Computed values

Calculations on La2Nb12W3O37 [C2/m] (wavelength: 633, thickness: 10) with DFT (PBEsol) yield an a* (redness/greenness) of 23, a b* value of 21, a metric chroma (C*) of 32, a solar absorptance α$_{s}$ (flat surface) of 59 %, a luminous transmittance in daylight (10 nm film) of 84 % and a spectral bandwidth of optical hyperbolicity of 0.00 eV.

Calculations on Li$_{3}$W$_{2}$O$_{7}$ [Cmc2$_{1}$, orthorhombic] (wavelength: 633, thickness: 10) with r²SCAN+rVV10 yield an a* (redness/greenness) of 0.00, a b* value of -12, a metric chroma (C*) of 12, a solar absorptance α$_{s}$ (flat surface) of 73 %, a luminous transmittance in daylight (10 nm film) of 94 % and a spectral bandwidth of optical hyperbolicity of 0.54 eV.

Calculations on CaN$_{4}$ [I4/mmm, tetragonal] (wavelength: 633, thickness: 10) with r2SCAN meta-GGA yield an a* (redness/greenness) of 2, a b* value of 11, a metric chroma (C*) of 11, a solar absorptance α$_{s}$ (flat surface) of 33 %, a luminous transmittance in daylight (10 nm film) of 87 % and a spectral bandwidth of optical hyperbolicity of 1.12 eV.

With r2SCAN meta-GGA, we obtain for LiHfS$_{2}$ [P6$_{3}$/mmc, hexagonal] (wavelength: 633, thickness: 10) an a* (redness/greenness) of -7, a b* value of -3, a metric chroma (C*) of 8, a solar absorptance α$_{s}$ (flat surface) of 70 %, a luminous transmittance in daylight (10 nm film) of 72 % and a spectral bandwidth of optical hyperbolicity of 0.71 eV.